Computed values

We ran PBE on the (100) surface of Ru5Ni (Pmn21) (8.1 Å film) and found that its average nearest-neighbor distance ⟨dNN⟩ is 2.542 Å, its geometric slab thickness excluding atomic radii is 6.629 Å and its smallest interatomic separation is 2.482 Å.